Calculated properties

Within rVV10, Sn$_2$PtPdS$_8$ (P-1) (+1.2% biaxial strain in the (100) plane) (remark: without LO-TO splitting) is found to have a highest optical phonon frequency at Γ of 313 1/cm.
Within GGA-PBEsol, Cs5ClI4 (Immm) (remark: without LO-TO splitting) is found to have a highest optical phonon frequency at Γ of 104 1/cm.
PdP$_2$ (C2/c) was studied in r²SCAN (remark: without LO-TO splitting), where its highest optical phonon frequency at Γ equals 462 1/cm.
Cu$_2$Mg$_2$Ca$_3$As$_4$ (P-3m1) was studied in GGA-PBEsol (remark: without LO-TO splitting), where its highest optical phonon frequency at Γ equals 303 1/cm.
Within GGA-PBEsol, Al$_2$CuSe$_4$ (P-42m) (remark: without LO-TO splitting) is found to have a highest optical phonon frequency at Γ of 395 1/cm.
Within r2SCAN+rVV10, Bi$_4$SnS$_7$ (P-3m1) (+2.4% uniaxial strain along [11-20]) (remark: without LO-TO splitting) is found to have a highest optical phonon frequency at Γ of 260 1/cm.
YGaK$_2$O$_4$ (P2/m) was studied in HSE (remark: without LO-TO splitting), where its highest optical phonon frequency at Γ equals 559 1/cm.
Ga$_2$CuTa (P4/mmm) was studied in GGA-PBEsol (remark: without LO-TO splitting), where its highest optical phonon frequency at Γ equals 240 1/cm.
PtSnZrSe$_6$ (Cm) was studied in rVV10 (remark: without LO-TO splitting), where its highest optical phonon frequency at Γ equals 251 1/cm.
In$_2$ScLaO$_6$ (R-3) was studied in GGA-PBEsol (remark: without LO-TO splitting), where its highest optical phonon frequency at Γ equals 581 1/cm.
Within SevenNet-l3i5 (machine-learned potential), NbTa$_2$MoC$_4$ (P4/mmm) (remark: without LO-TO splitting) is found to have a highest optical phonon frequency at Γ of 629 1/cm.
Zr$_2$Ge (P4/nmm) was studied in vdW-DF2 (remark: without LO-TO splitting), where its highest optical phonon frequency at Γ equals 248 1/cm.